DFT results

At the PBE0 level, PbCaZrTiO<sub>6</sub> (I-4) (remark: doubtful: it includes the strain energy of another functional's geometry) shows an energy relative to the composition-weighted average of PbCaTi<sub>2</sub>O<sub>6</sub> and PbCaZr<sub>2</sub>O<sub>6</sub> in their I-42m forms of 4.372 meV/atom.